Calculated properties

1. InSbTe2, Se_Te defect (5-fold site) in a sheet, 1/16 substitution: HSE06 density of states within about 0.4 eV of the Fermi level 0.252 states/eV per atom
2. Mg2MnCoNi4N2 (I4/mmm): SevenNet-0 (machine-learned potential) (remark: not the ground state) transverse speed of sound in a polycrystal 1.982 km/s, elastic Debye temperature 297.7 K